Computed values

When a nearest-neighbor Mg_In–P_In pair in zinc-blende InP (space group F4̄3m, No. 216) (charge +1, Cs symmetry, atom: the defect's P, with 4 P as neighbours) is calculated with DFT (r2SCAN) (remark: further local modes may be missing), the single-atom spring constant k_max along the stiffest direction with all other atoms clamped is 12.6 eV/Å², the on-site force constant along the intermediate principal axis (all other atoms fixed) is 11.6 eV/Å² and the lowest eigenvalue of the single-atom Hessian (all other atoms frozen) is 11.4 eV/Å².

When interstitial F next to interstitial F in diamond-cubic Ge (space group Fd-3m) (at the measured lattice, charge 0, C2h symmetry, local vibrational mode: the 2nd highest of 4, shared by the defect's F and F) is calculated with RPBE (remark: the cell may be too small), the harmonic wavenumber for a supercell of 64 lattice sites with single-k-point sampling is 367 cm-1.